| Formula | Theory | Remark | Segregation energy from its most stable site in bulk Ag (negative if bound) [eV] |
|---|---|---|---|
| sulfur grain boundary diffusion in fcc silver at the Σ9 (221)[1-10] symmetric tilt GB | PBEsol | the same calculation in r2SCAN missed its lab check | -0.44 |